{"formula": "LiMnO4P", "sg": "Cmcm", "case": "manganese-site aluminum (Al_Mn), substituted fraction x = 1/4", "xc": "PBEsol", "remark": "not the ground state", "substitution energy [eV]": -1.2}
{"formula": "PdNiGa", "sg": "P4/nmm", "case": "Zn substituting for Ga, 1 in 8", "xc": "PBEsol", "density of states within about 0.4 eV of the Fermi level [states/eV per atom]": 0.689}
{"formula": "C6HfNb2Ti3", "sg": "C2/m", "xc": "r2SCAN", "lattice constant a [Å]": 5.442, "lattice constant b [Å]": 9.419, "lattice constant c [Å]": 5.417}
{"formula": "Ca5Ge3H", "sg": "Fmmm", "case": "germanium-site bismuth (Bi_Ge) (9-fold site), substituted fraction x = 1/12", "xc": "HSE06", "density of states within about 0.4 eV of the Fermi level [states/eV per atom]": 0.364}
{"formula": "Sc3PdAg2", "sg": "P4/mmm", "case": "(101) surface, 9.5 Å film", "xc": "PBEsol", "density of states within about 0.2 eV of the Fermi level [states/eV per atom]": 0.960}
{"formula": "Au5Ca4In", "sg": "P4/mmm", "xc": "MS0", "remark": "doubtful: it includes the strain energy of another functional's geometry", "energy of formation [eV/atom]": -0.7}
{"formula": "Co11Ir", "sg": "P-6m2", "xc": "MACE-MPA-0 (machine-learned potential)", "energy of formation [eV/atom]": 0.0}
{"formula": "AsFLaRh", "sg": "P4/nmm", "case": "(101) surface, thickness t = 10.9 Å", "xc": "HSE06", "remark": "doubtful: it includes the strain energy of another functional's geometry", "surface energy [J/m2]": 0.9}